{"compound": "Mg3Nb6O11", "space_group": "P-3m1, No. 164", "method": "the study of doping limits (r²SCAN, against HSE06's band edges)", "n-type doping limit (E_CBM − EF) [eV]": -0.40, "p-type doping limit above the VBM [eV]": -0.41}
{"compound": "Zr4Si3Sb5", "space_group": "P-42m", "method": "r²SCAN", "average volume per atom [A^3/atom]": 21.3}